Simulation summary

Formula	System	Method	Remark	Result
two-atom system of uncharged Ga and In in free space	most stable electronic state found, E = 0 for the dissociated atoms	scalar-relativistic LDA	not checked against measurements	potential energy of interaction with the atoms 2.2 Å apart -1.264 eV; potential energy of interaction with the atoms 2.4 Å apart -1.726 eV
an isolated pair of neutral Ca and Fe atoms	lowest electronic state found, relative to the separate atoms	scalar-relativistic CCSD(T)	not checked against measurements	potential energy of interaction with the atoms 0.2 Å apart 9808.3 eV; potential energy of interaction with the atoms 0.25 Å apart 6098.9 eV; potential energy of interaction with the atoms 0.3 Å apart 3931.6 eV; potential energy of interaction with the atoms 0.35 Å apart 2630.1 eV; potential energy of interaction with the atoms 0.4 Å apart 1833.7 eV; potential energy of interaction with the atoms 0.45 Å apart 1330.1 eV
an isolated pair of neutral H and Rb atoms	lowest electronic state found, relative to the separate atoms	scalar-relativistic CCSD(T)	not checked against measurements	potential energy of interaction with the atoms 0.25 Å apart 484.5 eV; potential energy of interaction with the atoms 0.3 Å apart 328.7 eV; potential energy of interaction with the atoms 0.35 Å apart 236.0 eV; potential energy of interaction with the atoms 0.4 Å apart 175.9 eV; potential energy of interaction with the atoms 0.45 Å apart 134.0 eV; potential energy of interaction with the atoms 0.5 Å apart 103.3 eV
two-atom system of uncharged Co and Sb in free space	most stable electronic state found, E = 0 for the dissociated atoms	scalar-relativistic r2SCAN	not checked against measurements	potential energy of interaction with the atoms 0.7 Å apart 643.3 eV; potential energy of interaction with the atoms 0.8 Å apart 394.9 eV; potential energy of interaction with the atoms 0.9 Å apart 249.6 eV
an isolated pair of neutral In and Lu atoms	lowest electronic state found, relative to the separate atoms	scalar-relativistic ωB97M-V	not checked against measurements	potential energy of interaction with the atoms 2.6 Å apart -0.916 eV
an isolated pair of neutral Ag and I atoms	lowest electronic state found, relative to the separate atoms	scalar-relativistic ωB97M-V	not checked against measurements	potential energy of interaction with the atoms 2.4 Å apart -2.579 eV
two-atom system of uncharged Sc and Rh in free space	most stable electronic state found, E = 0 for the dissociated atoms	scalar-relativistic r2SCAN	not checked against measurements	potential energy of interaction with the atoms 1.2 Å apart 34.52 eV; potential energy of interaction with the atoms 1.3 Å apart 18.18 eV; potential energy of interaction with the atoms 1.4 Å apart 8.038 eV; potential energy of interaction with the atoms 1.5 Å apart 1.888 eV; potential energy of interaction with the atoms 1.6 Å apart -1.704 eV; potential energy of interaction with the atoms 1.8 Å apart -4.681 eV
an isolated pair of neutral I and Cs atoms	lowest electronic state found, relative to the separate atoms	scalar-relativistic PBE0	not checked against measurements	potential energy of interaction with the atoms 1.4 Å apart 85.57 eV; potential energy of interaction with the atoms 1.5 Å apart 61.77 eV; potential energy of interaction with the atoms 1.6 Å apart 44.82 eV; potential energy of interaction with the atoms 1.8 Å apart 23.50 eV; potential energy of interaction with the atoms 2 Å apart 11.39 eV; potential energy of interaction with the atoms 2.2 Å apart 4.383 eV
two-atom system of uncharged He and Rb in free space	most stable electronic state found, E = 0 for the dissociated atoms	scalar-relativistic MP2	not checked against measurements	potential energy of interaction with the atoms 2.2 Å apart 0.490 eV; potential energy of interaction with the atoms 2.4 Å apart 0.294 eV; potential energy of interaction with the atoms 2.6 Å apart 0.195 eV; potential energy of interaction with the atoms 2.8 Å apart 0.141 eV; potential energy of interaction with the atoms 3 Å apart 0.108 eV; potential energy of interaction with the atoms 3.25 Å apart 0.078 eV
an isolated pair of neutral Fe and Sb atoms	lowest electronic state found, relative to the separate atoms	scalar-relativistic ωB97M-V	not checked against measurements	potential energy of interaction with the atoms 0.7 Å apart 633.8 eV; potential energy of interaction with the atoms 0.8 Å apart 391.5 eV; potential energy of interaction with the atoms 0.9 Å apart 251.0 eV; potential energy of interaction with the atoms 1 Å apart 162.2 eV; potential energy of interaction with the atoms 1.1 Å apart 104.1 eV; potential energy of interaction with the atoms 1.2 Å apart 67.26 eV
two-atom system of uncharged Rh and Tl in free space	most stable electronic state found, E = 0 for the dissociated atoms	scalar-relativistic r2SCAN	not checked against measurements	potential energy of interaction with the atoms 0.4 Å apart 8155.2 eV; potential energy of interaction with the atoms 0.45 Å apart 5686.9 eV; potential energy of interaction with the atoms 0.5 Å apart 4085.4 eV; potential energy of interaction with the atoms 0.6 Å apart 2262.8 eV; potential energy of interaction with the atoms 0.7 Å apart 1306.5 eV; potential energy of interaction with the atoms 0.8 Å apart 769.4 eV
two-atom system of uncharged Be and W in free space	most stable electronic state found, E = 0 for the dissociated atoms	scalar-relativistic LDA	not checked against measurements; lacks spin-orbit coupling, which matters here	potential energy of interaction with the atoms 2.2 Å apart -2.012 eV
an isolated pair of neutral Ga and Nb atoms	lowest electronic state found, relative to the separate atoms	scalar-relativistic MP2	not checked against measurements	potential energy of interaction with the atoms 2.2 Å apart -1.455 eV; potential energy of interaction with the atoms 2.4 Å apart -1.968 eV
an isolated pair of neutral Mg and Hg atoms	lowest electronic state found, relative to the separate atoms	scalar-relativistic MP2	not checked against measurements	potential energy of interaction with the atoms 2 Å apart 3.060 eV; potential energy of interaction with the atoms 2.2 Å apart 1.508 eV; potential energy of interaction with the atoms 2.4 Å apart 0.720 eV; potential energy of interaction with the atoms 2.6 Å apart 0.322 eV; potential energy of interaction with the atoms 2.8 Å apart 0.121 eV; potential energy of interaction with the atoms 3 Å apart 0.021 eV
two-atom system of uncharged Mo and Re in free space	most stable electronic state found, E = 0 for the dissociated atoms	scalar-relativistic r2SCAN	not checked against measurements; lacks spin-orbit coupling, which matters here	potential energy of interaction with the atoms 1.1 Å apart 130.9 eV; potential energy of interaction with the atoms 1.2 Å apart 77.06 eV; potential energy of interaction with the atoms 1.3 Å apart 44.06 eV; potential energy of interaction with the atoms 1.4 Å apart 23.89 eV; potential energy of interaction with the atoms 1.5 Å apart 11.75 eV; potential energy of interaction with the atoms 1.6 Å apart 4.639 eV
two-atom system of uncharged Ca and Sc in free space	most stable electronic state found, E = 0 for the dissociated atoms	scalar-relativistic CCSD(T)	not checked against measurements	potential energy of interaction with the atoms 1.3 Å apart 29.60 eV; potential energy of interaction with the atoms 1.4 Å apart 20.83 eV; potential energy of interaction with the atoms 1.5 Å apart 14.76 eV; potential energy of interaction with the atoms 1.6 Å apart 10.60 eV; potential energy of interaction with the atoms 1.8 Å apart 5.804 eV; potential energy of interaction with the atoms 2.4 Å apart 2.089 eV